Formula	Space group	Method	Remark	Result
RbP2N3S	C2/m	r²SCAN+rVV10	-	atomic volume 17.3 Å³/atom
OsThBr	P6<sub>3</sub>/mmc	r²SCAN+rVV10	-	ΔH<sub>f</sub> -0.95 eV per atom
PbKCs<sub>2</sub>F<sub>6</sub>	Fm-3m	r²SCAN	-	ΔH<sub>f</sub> -2.72 eV per atom
KTlI2	Cm	r²SCAN	-	volumetric mass density 4.30 g/cc; energy above the lowest-energy combination of other phases 30 meV/atom; cohesive energy (E<sub>coh</sub>) 2.56 eV per atom
RaV2F6	P63/mmc	r²SCAN+U	-	atomic volume 16.1 Å³/atom
P2O2F4	Cm	r²SCAN+D4	-	volumetric mass density 2.32 g/cc; energy above the lowest-energy combination of other phases 49 meV/atom
Al<sub>2</sub>Si<sub>4</sub>O<sub>9</sub>F<sub>4</sub>	C2	r²SCAN	-	volumetric mass density 2.75 g/cc; cohesive energy (E<sub>coh</sub>) 6.15 eV per atom
NpB<sub>2</sub>O<sub>6</sub>	C2	r²SCAN+rVV10	-	volumetric mass density 5.26 g/cc; energy above the lowest-energy combination of other phases -16 meV/atom; cohesive energy (E<sub>coh</sub>) 6.61 eV per atom
Cu3MnO4	Pmma	r²SCAN	the magnetic order is undecided	magnetization M 0.00 μB/atom
BaSr2TeO6	I-4	r²SCAN	-	volumetric mass density 5.78 g/cc; cohesive energy (E<sub>coh</sub>) 5.03 eV per atom
matlockite-type BaBrF	-	an optimally tuned hybrid (PBE-based, with a spin-orbit correction)	-	excess of the minimum direct energy gap over E<sub>g</sub> as predicted by the optimally tuned hybrid 0.00 eV
Bi<sub>2</sub>GaNaRb<sub>2</sub>	Ibam	GGA-PBE	-	atomic volume 38.4 Å³/atom
Na2BaSnS4	I-42m	r²SCAN+rVV10	-	magnetization M 0.00 μB/atom
VLi<sub>3</sub>H<sub>6</sub>	R-3	r²SCAN	-	largest atom-resolved magnetic moment 1.28 μ_B; net magnetization 0.00 T; lowest energy among non-FM spin configurations, referenced to FM -2 meV per magnetic atom
PbPt<sub>2</sub>Rb<sub>2</sub>	Ibam	r²SCAN	-	atomic volume 36.1 Å³/atom
CsP<sub>2</sub>N<sub>3</sub>F<sub>2</sub>	P31m	r²SCAN	-	bulk elastic modulus 38 GPa